Computed values

A C atom (in a molecule with no bond to the surface; bonded to 2 H, C and P) of intact adsorbed BuPO3H2 on α-cristobalite SiO$_{2}$(101) surface with 4.9 single silanol groups per nm² (adsorbed at an areal density of 0.61/nm²) was studied in HSE06 ΔSCF on r2SCAN+rVV10 geometries (remark: not checked against measurements), where its core-level C 1s binding-energy shift (relative to C bonded to 2 H, C and P in gaseous BuPO3H2) equals -0.09 eV.
Within LAK on r2SCAN geometries, an O atom (bonded to 2 In and 2 Zn at 1.97 to 2.41 Å) in underdense amorphous InGaZnO$_{4}$ of density 5.53 g/cm³ (quenched, defect-free, sample ID 7) (remark: such values missed their lab check; a learned potential made the glass) is found to have a NQCC C_Q for ¹⁷O of -1.46 MHz.